Calculated properties

- InGaAl2Sb4 (P1), Cm-ordered, unlike-pair fraction 54%: HSEsol (remark: doubtful: it includes the strain energy of another functional's geometry) total energy minus that of the Cm configuration in which 46% of pairs are unlike 2.031 meV atom⁻¹